DFT results

MgCdZn2SeS3 [Cm] was studied in DFT-HSE06 (remark: doubtful: it includes the strain energy of another functional's geometry), where its mixing enthalpy with respect to R3m MgCdZn₂S₄ and R3m MgCdZn₂Se₄ equals 20.09 meV atom⁻¹.